According to PBE, MgCdZn2S4 (P3m1) (-3% uniaxial strain along [0001]) has a strain averaged over the two transverse directions of 0.877 %.
At the PET-OMAD-S (machine-learned potential) level, Li$_2$SnGa$_2$As (P3m1) shows a minimum optical phonon frequency ω$_{min}$ at the Γ point (imaginary modes negative) of 68.93 1/cm.